First-principles data

An O atom (neighbours Zn at 1.93 Å (which has 4 O), In at 2.07 Å (6 O), In at 2.12 Å (6 O)) in amorphous In-Zn mixed oxide with a molar In-to-Zn ratio of 1:3 (sample 5, generated by quenching, no defect introduced, smeared by 1 eV, energy axis anchored to the peak position measured for ZnO) was studied in r²SCAN with half a core hole (remark: not checked against measurements; a learned potential made the glass), where its maximum cross-section σ_max of the 1st of 4 O K-edge absorption peaks equals 1.03 Mb, its σ_abs at O K-edge peak 2 of 4 equals 0.88 Mb, its σ_peak (O K-edge XAS, peak 3 of 4) equals 0.76 Mb and its maximum cross-section of the 4th of 4 peaks in the O K-edge absorption spectrum equals 0.42 Mb.

Within ωB97M-V//ωB97X-D3(BJ), the gas-phase dissociation Ru(acac)2(cod)⁺ → Ru(acac)(cod) + acac⁺ (rearranged) (acac: acetylacetonato, cod: 1,5-cyclooctadiene) (remark: not checked against measurements) is found to have a dissociation energy D_0 of 4.85 eV.